| formula | system | theory | remark | quadrupole coupling C_Q of ¹⁷O [MHz] | field-gradient asymmetry η |
|---|---|---|---|---|---|
| amorphous GaZnO_x (Ga/Zn = 1/5) | O atom (bonded to 1 Ga and 2 Zn; 3.79 Å from the defect) at an O vacancy holding two H (charge 0; as two H on metals; the missing O was bonded to 4 Zn; nearest metals Zn at 1.7 Å, Zn at 1.8 Å, Zn at 2.8 Å, Zn at 2.9 Å and Zn at 3.7 Å) | DFT-r2SCAN | such values missed their lab check; a learned potential made the glass | 5.63 | 0.52 |